* Pb7SnSe8 [P-1]: r2SCAN a-axis length 4.355 angstrom, lattice constant b 9.739 angstrom, cell length c 11.53 angstrom